Formula & Symmetry & Case & Functional & Remark & Result \\
\hline
tetragonal (P4mm) PbZr0.5Ti0.5O3(001) sandwiched between short-circuited V(001) electrodes & - & 16 cation planes thick, ending in (Zr,Ti)O2 below and PbO above, ordered alloy, bcc V strained to fit the film, single domain, polarized toward the top interface, at the interface that the polarization points away from & r2SCAN+rVV10 & not checked against measurements; the electrode is strained by up to 5.3% & areal density of contacts from the film's O to the electrode's V 12.6 per nm²; shortest length of contacts from the film's O to the electrode's V 1.91 Å; mean length of contacts from the film's O to the electrode's V 1.91 Å; areal density of contacts from the film's Ti to the electrode's V 12.6 per nm²; shortest length of contacts from the film's Ti to the electrode's V 2.96 Å; mean length of contacts from the film's Ti to the electrode's V 3.06 Å \\
hydroxyl-terminated bixbyite Y2O3(111) with 3.1 bridging OH groups per square nanometer & - & band of the symmetric Mo-O stretch of O bonded to Mo and Y (one mode per cell) at the reacting site after the step O-H* + MoO2Cl2 → O-MoO2Cl* + HCl, cell area 1.9 nm² & rev-vdW-DF2 & such values missed their lab check in r2SCAN+rVV10; the product may have lower forms & harmonic wavenumber 938 cm-1 \\
HBr-modified monoclinic HfO2(-111) (0.8 HBr/nm², starting from the bare surface) & - & recoil ejection of OH from the surface, OH recoiling as a unit along the outward normal, bound to the surface by 2 O–Hf bonds, its O initially 1.11 Å below the uppermost atom, 1.31 nm² supercell at 0 K & r2SCAN molecular dynamics & not checked against measurements; the threshold for a recoil of one of its atoms alone could be quite different & threshold recoil energy 7.30 eV; ratio of the threshold recoil energy to the frozen-atom removal energy 1.13 \\
amorphous In-Ga-Zn oxide (In:Ga:Zn = 5:1:6) & - & In atom (bonded to 6 O; 3.16 Å from the defect) at interstitial H (charge +1; as a hydroxyl; nearest metals In at 2.4 Å, Zn at 2.5 Å, In at 2.6 Å, In at 2.7 Å and In at 3.0 Å) & HSE06 on r2SCAN geometries & such values missed their lab check, which had only other elements; a learned potential made the glass; the sign means little, as η is near 1 & quadrupole coupling C_Q of ¹¹⁵In -134 MHz \\
amorphous In-Ga oxide (In:Ga = 1:5) & - & Ga atom (bonded to 5 O at 1.87 to 1.99 Å), defect-free, quenched sample 4 & LAK on r2SCAN geometries & such values missed their lab check; a learned potential made the glass & quadrupole coupling C_Q of ⁷¹Ga 9.6 MHz \\
gaseous Mo(PH3) & - & name: (phosphine)molybdenum & B2GP-PLYP-D3(BJ)//ωB97X-D3(BJ) & not checked against measurements & anion vertical detachment energy (the anion is in loosely held pieces) 0.63 eV \\
interstitial Ir in H-free amorphous SiOC at 9% C & - & charge state q = 0, lowest-energy site per supercell, averaged over supercells & r²SCAN & this method missed its lab check; the glass is a bond-switching model & distance from Ir to its nearest atom 1.96 Å \\
a-In-Ga-O (cation ratio In:Ga = 3:1) & - & In atom (with a share of the trapped electrons; neighbours O at 2.13, 2.17, 2.18 and 2.25 Å; nearest metal In at 3.07 Å; 1.74 Å from the defect) at an O vacancy (charge 0; the missing O was bonded to 4 In; nearest metals In at 1.7 Å, In at 2.2 Å, In at 2.4 Å, In at 2.8 Å and In at 3.3 Å) & r²SCAN & such values missed their lab check, which had only other elements; a learned potential made the glass; it may ionize in a larger cell; the sign means little, as η is near 1 & quadrupole coupling C_Q of ¹¹⁵In 190 MHz; field-gradient asymmetry η 0.93 \\
rock-salt MgO & - & H interstitial, total spin moment of 1 μB in the 0 charge state and 0 μB in the -1 charge state & DD-r2SCAN & one charge is never the lowest (negative U) & mass-weighted displacement ΔQ between the charge states (0/-1) 1.87 amu^½ Å; largest displacement of an atom between the charge states (0/-1) 0.17 Å \\
ligand redistribution RuF5(g) + SiH2I2(g) → RuF4I(g) + SiH2FI(g) & - & - & ωB97X-D3(BJ) & - & Ru-F distance (reacting bond in the first reactant) 1.83 Å; Ru-F Mayer bond order (reacting bond in the first reactant) 0.89; Hirshfeld charge on the Ru in the first reactant 1.02 e; Si-I distance (reacting bond in the second reactant) 2.41 Å; Si-I Mayer bond order (reacting bond in the second reactant) 1.18; Hirshfeld charge on the Si in the second reactant 0.24 e \\
cubic CdTe (cadmium telluride) & F-43m & [110] compression with full transverse and shear relaxation & GGA-PBEsol & - & true compressive stress (at 0.8% compressive strain) 0.32 GPa; true compressive stress (at 2% compressive strain) 0.82 GPa; true compressive stress (at 4% compressive strain) 1.69 GPa; true compressive stress (at 6% compressive strain) 2.58 GPa; true compressive stress (at 8% compressive strain) 3.54 GPa; true compressive stress (at 10% compressive strain) 4.58 GPa \\
a-Ga-Zn-O (cation ratio Ga:Zn = 2:1) & - & O atom (bonded to 3 Ga; 3.16 Å from the defect) at an O vacancy holding one H (charge +1; as H on metal; the missing O was bonded to 2 Ga and 2 Zn; nearest metals Ga at 1.7 Å, Ga at 2.2 Å, Zn at 2.5 Å, Zn at 2.5 Å and Zn at 2.9 Å) & HSE06 on r2SCAN geometries & such values missed their lab check; a learned potential made the glass & quadrupole coupling C_Q of ¹⁷O 5.94 MHz \\
monoclinic InGaZnO4 (indium gallium zinc oxide) & P2/m & Li on the Zn site paired with a Zn antisite on the Ga site, Ga and Zn ordered in rows, charge +1, spin 3/2, about C1 symmetry, nucleus: Li with 5 O at 1.91 to 2.31 Å, part of the defect, 1.97 Å from the atom with the most spin & HSE & - & isotropic ⁷Li hyperfine coupling a -2.20 MHz; axial ⁷Li hyperfine coupling b (A∥ = a + 2b) 1.04 MHz; quadrupole coupling eQVzz/h of ⁷Li 0.13 MHz; net spin on the atom (in its Voronoi cell) -0.009 electrons; net s spin on the atom (in its PAW sphere) -0.001 electrons; net p spin on the atom (in its PAW sphere) -0.002 electrons \\
tetragonal IrO2 (iridium oxide) & P42/mnm & vacancy-mediated migration of Ti, replacing iridium, with an iridium-site vacancy as its partner & PBEsol on r2SCAN geometries & the same calculation in r2SCAN missed its lab check; a lower path may be missing & activation energy of diffusion at a fixed vacancy concentration 4.58 eV \\
the sublimation Mn2(C8H20O4Sb)4(s) → Mn2(C8H20O4Sb)4(g) & - & molecular crystal, space group P-1, 1 formula unit per primitive cell & r2SCAN+rVV10//rev-vdW-DF2 & the same calculation in rev-vdW-DF2 missed its lab check on differences between like compounds & static sublimation energy (no vibrations) 273.1 kJ/mol; sublimation enthalpy at 298 K (estimated as the static energy minus 2RT) 268.2 kJ/mol \\
4H-SiC(0001), with one OH on each top Si atom & - & ordered monolayer of the silanetriol C6H8O3Si (O-H* + R-Si(OH)3 → O-Si(OH)2R* + H2O, R = phenyl), molecules packed at 3.49 per nm², 2 to a cell & r2SCAN+rVV10 on rev-vdW-DF2 geometries & not checked against measurements; on the hexagonally stacked one of this polytype's two terraces; the silanes aren't cross-linked & reaction energy per molecule (from the uncoated surface and the gas, negative if favourable) -0.64 eV \\
amorphous Al2O3 with 7.2 OH per nm² & - & reaction O-H* + TiCl4 → O-TiCl3* + HCl (first ligand exchange), 1.11 nm² cell & HSE06-D3(BJ)//r2SCAN+rVV10 & r2SCAN+rVV10 missed its lab check on barriers; a lower path may exist; one patch of a glass that a learned potential made; other bonds change too & activation barrier (from the adsorbed state) 0.67 eV; transition-state energy (relative to the separated reactants) -1.08 eV; reverse barrier (from the adsorbed products) 0.33 eV; overall barrier (largest rise from any state to a later one, desorption included) 0.67 eV \\
wurtzite ZnO & P63mc & oxygen–zinc divacancy, total spin moment of 1 μB in the +1 charge state and 0 μB in the 0 charge state & HISS & such values missed their lab check & vertical emission energy if radiative (electron capture at charge +1) 1.41 eV; vertical photoionization energy (electron release from charge 0) 3.42 eV; vertical photoionization energy (hole release from charge +1) 2.05 eV \\
amorphous Ga2O3 & - & O atom (neighbours Ga at 1.78 Å (which has 4 O), Ga at 1.82 Å (4 O); 2.41 Å from the defect) at interstitial H (charge -1; as H on metal; nearest metals Ga at 1.6 Å, Ga at 1.8 Å, Ga at 2.8 Å, Ga at 2.9 Å and Ga at 3.0 Å) & r²SCAN & not checked against measurements; a learned potential made the glass; usually not the lowest form at this charge; without the cell's charged background, about 0.2 eV higher per unit of positive charge; with the core hole its sign may differ & initial-state O 1s binding-energy shift (relative to its element's mean in the defect-free film) -0.93 eV; initial-state O 1s binding-energy shift (relative to the same atom without the defect) -1.18 eV \\
a 5-atom Fe cluster on bare Si(100), with buckled dimers (p(2×2)) & - & lowest heaped or upright form & r2SCAN+rVV10 & an atom lies within the surface & shortest Fe-Fe distance within the cluster 2.37 Å; shortest distance to a surface Si atom 2.21 Å; net Bader charge on the cluster 0.39 e; net Hirshfeld spin moment on the cluster 14.9 μB; adhesion energy against the free cluster frozen in this shape (positive if bound) 9.84 eV \\
amorphous In-Ga oxide (In:Ga = 2:1) & - & In atom (neighbours O at 2.13, 2.14, 2.17, 2.20, 2.24 and 2.62 Å; nearest metal Ga at 3.01 Å; 4.86 Å from the defect) at an O vacancy holding one H (charge 0; as H on metal; the missing O was bonded to 2 In and 2 Ga; nearest metals Ga at 1.9 Å, Ga at 2.1 Å, In at 2.2 Å, In at 2.6 Å and Ga at 3.4 Å) & HSE06 on r2SCAN geometries & a learned potential made the glass; the structure isn't a minimum in HSE06; it may ionize in a larger cell; this form is never the stable one in HSE06 & net s spin on the atom (in its PAW sphere) 0.005 electrons; net p spin on the atom (in its PAW sphere) 0.002 electrons; net d spin on the atom (in its PAW sphere) 0.001 electrons \\
perovskite BaTiO3 with 1 Mg_Ti and 1 W_Ti substitutions in 8 formula units & - & lowest-energy arrangement identified, zero stress, space group Cm (No. 8) & r2SCAN+rVV10 & not checked against measurements & share of O in the valence band edge 0.98; share of Ti in the conduction band edge 0.55; share of W in the conduction band edge 0.30; share of O in the conduction band edge 0.14 \\
a-Ga-Zn-O (cation ratio Ga:Zn = 1:1) & - & O atom (bonded to 2 Ga and 2 Zn; to 1 Ga and 2 Zn without the defect; 1.99 Å from the defect) at an O vacancy holding two H (charge +2; as one H on metal and a hydroxyl; the missing O was bonded to 2 Ga and 1 Zn; nearest metals Ga at 1.5 Å, Zn at 2.4 Å, Ga at 2.5 Å, Zn at 3.1 Å and Zn at 3.3 Å) & HSE06 on r2SCAN geometries & such values missed their lab check; a learned potential made the glass & quadrupole coupling C_Q of ¹⁷O -1.93 MHz \\
the gas-phase protolysis HfF4 + CH3SH → Hf(CH3S)F3 + HF & - & - & PBE0-D3(BJ)//ωB97X-D3(BJ) & the same calculation in ωB97M-V missed its lab check on transition metals' reaction enthalpies & reaction enthalpy at 298 K 88.5 kJ/mol \\